A Sc–vacancy defect pair (Sc_Hf–V_O) in ferroelectric orthorhombic hafnia (charge +2, spin 1/2, on the O site with 3 Hf at a mean 2.10 Å, about C1 symmetry, nucleus: Hf with 7 O at 2.03 to 2.24 Å, 2.24 Å from the atom with the most spin) was studied in PBEsol on HSE06 geometries (remark: the electron may be partly the host's own), where its Voronoi spin population of the atom equals -0.009 electrons. Interstitial Mn in diamond-cubic germanium (at the measured lattice, charge +2, spin 5/2, about Td symmetry, nucleus: Ge with 4 Ge at 2.44 to 2.45 Å, 4.71 Å from the atom with the most spin, mean of 12 alike) was studied in HSE06 hybrid DFT, where its Voronoi spin population of the atom equals 0.006 electrons, its s-orbital spin population in the atom's PAW sphere equals 0.001 electrons and its local p-channel spin population (PAW-sphere projection) equals 0.002 electrons. Within PBEsol on HSE06 geometries, a S–Te defect pair (S_Si–Te_Si) in diamond cubic silicon (charge +1, spin 1/2, about Cs symmetry, nucleus: Si with 1 S at 2.29 Å and 3 Si at 2.33 to 2.36 Å, 3.97 Å from the atom with the most spin) (remark: probably depends on the cell's size; sensitive to the k-mesh) is found to have a Voronoi spin population of the atom of 0.058 electrons. Within PBEsol on HSE06 geometries, F on O's site next to La on Zr's site in HfZrO4 (space group Pc) (polar orthorhombic phase, Hf and Zr in alternate (001) planes, charge -1, spin 1/2, on the O site with 1 Hf and 2 Zr at a mean 2.11 Å, about C1 symmetry, nucleus: Zr with 7 O at 2.07 to 2.22 Å, 3.3 Å from the atom with the most spin) (remark: this charge is never the stable one) is found to have a Voronoi spin population of the atom of 0.128 electrons. Within PBEsol on HSE06 geometries, a substitutional Ag impurity at the Si site in 3C-silicon carbide (space group F-43m) (3C polytype, charge -1, spin 1, about C3v symmetry, nucleus: Ag with 4 C at 2.12 to 2.15 Å, part of the defect, 2.15 Å from the atom with the most spin) is found to have a Voronoi spin population of the atom of 0.318 electrons. An O–Si defect pair (O_As–Si_As) in cubic gallium arsenide (charge -1, spin 1/2, about C1 symmetry, nucleus: Ga with 4 As at 2.44 to 2.46 Å, 4.03 Å from the atom with the most spin) was studied in HSE06 hybrid DFT (remark: this charge is never the stable one), where its Voronoi spin population of the atom equals 0.026 electrons, its s-orbital spin population in the atom's PAW sphere equals 0.009 electrons, its local p-channel spin population (PAW-sphere projection) equals 0.011 electrons and its integrated d spin density inside the atomic PAW sphere equals 0.003 electrons. A substitutional Ni impurity at the Ti site in anatase (titanium dioxide) (charge -2, spin 1, about D2d symmetry, nucleus: Ti with 6 O at 1.83 to 2.00 Å, 3.74 Å from the atom with the most spin, mean of 4 alike) was studied in r2SCAN on HSE06 geometries, where its Voronoi spin population of the atom equals 0.018 electrons. A Ca–vacancy defect pair (Ca_Y–V_O) in bixbyite yttria (charge 0, spin 1/2, on the Y site with 6 O at a mean 2.28 Å, about C1 symmetry, nucleus: Y with 5 O at 2.20 to 2.31 Å, 4.24 Å from the atom with the most spin) was studied in r2SCAN on HSE06 geometries, where its Voronoi spin population of the atom equals 0.226 electrons. Within r2SCAN on HSE06 geometries, a F–vacancy defect pair (F_O–V_O) in zircon (ZrSiO4) (charge 0, spin 1/2, about Cs symmetry, nucleus: Zr with 7 O at 2.08 to 2.29 Å and 1 F at 2.09 Å, 4.37 Å from the atom with the most spin) (remark: this charge is never the stable one) is found to have a Voronoi spin population of the atom of 0.007 electrons. A Cl–F defect pair (Cl_O–F_O) in alpha-aluminum oxide (space group R-3c) (charge +1, spin 1/2, about C1 symmetry, nucleus: O with 4 Al at 1.87 to 1.99 Å, 3.9 Å from the atom with the most spin) was studied in r2SCAN on HSE06 geometries (remark: this charge is never the stable one), where its Voronoi spin population of the atom equals 0.022 electrons. Within DD-PBE0 on HSE06 geometries, a Ga–Ga defect pair (Ga_Si–Ga_Si) in α-quartz silica (space group P3221) (charge -1, spin 1/2, about C1 symmetry, nucleus: Si with 4 O at 1.59 to 1.62 Å, 3.99 Å from the atom with the most spin) is found to have a Voronoi spin population of the atom of 0.000 electrons. Nb on Zr's site next to a vacancy of O in monoclinic ZrO2 (space group P21/c) (charge +2, spin 1/2, on the O site with 3 Zr at a mean 2.09 Å, about C1 symmetry, nucleus: Zr with 6 O at 2.04 to 2.24 Å, 3.57 Å from the atom with the most spin) was studied in DD-PBE0 on HSE06 geometries, where its Voronoi spin population of the atom equals 0.051 electrons.